Simulation summary

## Mn3Ir (space group P63/mmc), -0.75% uniaxial strain along [1-100]
PBE results
average volume per atom: 11.6 Å³ per atom

## Cd2Mn2O7 (space group Fd-3m)
PBE results
total magnetic moment per atom: 0.36 μB per atom